Simulation summary

Compound	Space group	Method	Result
Ca6Zn16N	Im-3m	DFT-r2SCAN	interband part of Im ε(ω) at a photon energy of 3 eV 9.8; interband part of Im ε(ω) at a photon energy of 5 eV 4.5
AlAuSc2C	P4/mmm	DFT-r2SCAN	interband part of Im ε(ω) at a photon energy of 3 eV 12; interband part of Im ε(ω) at a photon energy of 5 eV 6.0
Cu2Si	P-62m	DFT-r2SCAN	interband part of Im ε(ω) at a photon energy of 3 eV 18; interband part of Im ε(ω) at a photon energy of 5 eV 7.5
Ga4PtPd3Y2	P-4m2	DFT-r2SCAN	interband part of Im ε(ω) at a photon energy of 0.5 eV 96; interband part of Im ε(ω) at a photon energy of 0.75 eV 59; interband part of Im ε(ω) at a photon energy of 1 eV 37; interband part of Im ε(ω) at a photon energy of 1.25 eV 25; interband part of Im ε(ω) at a photon energy of 1.5 eV 17; interband part of Im ε(ω) at a photon energy of 2 eV 10
ordered Sr0.5Ca0.5Al	Cmcm	DFT-r2SCAN	interband part of Im ε(ω) at a photon energy of 3 eV 5.3; interband part of Im ε(ω) at a photon energy of 5 eV 4.3
Hf2N	I4_1/amd	DFT-r2SCAN	interband part of Im ε(ω) at a photon energy of 3 eV 12; interband part of Im ε(ω) at a photon energy of 5 eV 5.3
Fe2MnTi	P4/mmm	DFT-r2SCAN	interband part of Im ε(ω) at a photon energy of 0.5 eV 42; interband part of Im ε(ω) at a photon energy of 0.75 eV 32; interband part of Im ε(ω) at a photon energy of 1 eV 34; interband part of Im ε(ω) at a photon energy of 1.25 eV 29; interband part of Im ε(ω) at a photon energy of 1.5 eV 27; interband part of Im ε(ω) at a photon energy of 2 eV 24
Zr10Si7	P-31m	DFT-r2SCAN	interband part of Im ε(ω) at a photon energy of 3 eV 14; interband part of Im ε(ω) at a photon energy of 5 eV 11
La4BiPSe2	P2/m	r2SCAN+rVV10	interband part of Im ε(ω) at a photon energy of 3 eV 6.8; interband part of Im ε(ω) at a photon energy of 5 eV 7.5
ZrZnIn	Amm2	DFT-r2SCAN	interband part of Im ε(ω) at a photon energy of 0.5 eV 46; interband part of Im ε(ω) at a photon energy of 0.75 eV 43; interband part of Im ε(ω) at a photon energy of 1 eV 32; interband part of Im ε(ω) at a photon energy of 1.25 eV 24; interband part of Im ε(ω) at a photon energy of 1.5 eV 20; interband part of Im ε(ω) at a photon energy of 2 eV 16
TaNi4Ga3	R-3m	DFT-r2SCAN	interband part of Im ε(ω) at a photon energy of 3 eV 16; interband part of Im ε(ω) at a photon energy of 5 eV 10
PdCaSrSi3	Fmmm	DFT-r2SCAN	interband part of Im ε(ω) at a photon energy of 0.5 eV 52; interband part of Im ε(ω) at a photon energy of 0.75 eV 22; interband part of Im ε(ω) at a photon energy of 1 eV 11; interband part of Im ε(ω) at a photon energy of 1.25 eV 8.4; interband part of Im ε(ω) at a photon energy of 1.5 eV 11; interband part of Im ε(ω) at a photon energy of 2 eV 12
InAgAu2	Fm-3m	DFT-r2SCAN	interband part of Im ε(ω) at a photon energy of 3 eV 5.5; interband part of Im ε(ω) at a photon energy of 5 eV 4.4
PtPdSr4	I4_1/amd	DFT-r2SCAN	interband part of Im ε(ω) at a photon energy of 0.5 eV 38; interband part of Im ε(ω) at a photon energy of 0.75 eV 30; interband part of Im ε(ω) at a photon energy of 1 eV 27; interband part of Im ε(ω) at a photon energy of 1.25 eV 28; interband part of Im ε(ω) at a photon energy of 1.5 eV 26; interband part of Im ε(ω) at a photon energy of 2 eV 12
NbZrC2	P4/mmm	DFT-r2SCAN	interband part of Im ε(ω) at a photon energy of 3 eV 13; interband part of Im ε(ω) at a photon energy of 5 eV 12
MnNp2N3	Immm	DFT-r2SCAN	interband part of Im ε(ω) at a photon energy of 3 eV 9.0; interband part of Im ε(ω) at a photon energy of 5 eV 9.3
ZrNiZnAl	F-43m	DFT-r2SCAN	interband part of Im ε(ω) at a photon energy of 3 eV 19; interband part of Im ε(ω) at a photon energy of 5 eV 11
Rh2Ca	P6_3/mmc	DFT-r2SCAN	interband part of Im ε(ω) at a photon energy of 0.5 eV 58; interband part of Im ε(ω) at a photon energy of 0.75 eV 66; interband part of Im ε(ω) at a photon energy of 1 eV 41; interband part of Im ε(ω) at a photon energy of 1.25 eV 39; interband part of Im ε(ω) at a photon energy of 1.5 eV 28; interband part of Im ε(ω) at a photon energy of 2 eV 19
CoCeSi	P4/nmm	DFT-r2SCAN	interband part of Im ε(ω) at a photon energy of 0.5 eV 33; interband part of Im ε(ω) at a photon energy of 0.75 eV 27; interband part of Im ε(ω) at a photon energy of 1 eV 30; interband part of Im ε(ω) at a photon energy of 1.25 eV 27; interband part of Im ε(ω) at a photon energy of 1.5 eV 25; interband part of Im ε(ω) at a photon energy of 2 eV 19
CoPt2S4	Imma	DFT-r2SCAN	interband part of Im ε(ω) at a photon energy of 3 eV 10; interband part of Im ε(ω) at a photon energy of 5 eV 5.5
Ag5Pt5Ba2	Pmmm	DFT-r2SCAN	interband part of Im ε(ω) at a photon energy of 0.5 eV 15; interband part of Im ε(ω) at a photon energy of 0.75 eV 9.6; interband part of Im ε(ω) at a photon energy of 1 eV 11; interband part of Im ε(ω) at a photon energy of 1.25 eV 19; interband part of Im ε(ω) at a photon energy of 1.5 eV 24; interband part of Im ε(ω) at a photon energy of 2 eV 23
Al3Ag2	R-3m	DFT-r2SCAN	interband part of Im ε(ω) at a photon energy of 3 eV 13; interband part of Im ε(ω) at a photon energy of 5 eV 2.8
Ir2NiCoLa8	Cmmm	DFT-r2SCAN	interband part of Im ε(ω) at a photon energy of 3 eV 11; interband part of Im ε(ω) at a photon energy of 5 eV 5.7
Zn15Nd2Ge2	R-3m	DFT-r2SCAN	interband part of Im ε(ω) at a photon energy of 0.5 eV 94; interband part of Im ε(ω) at a photon energy of 0.75 eV 85; interband part of Im ε(ω) at a photon energy of 1 eV 48; interband part of Im ε(ω) at a photon energy of 1.25 eV 37; interband part of Im ε(ω) at a photon energy of 1.5 eV 36; interband part of Im ε(ω) at a photon energy of 2 eV 29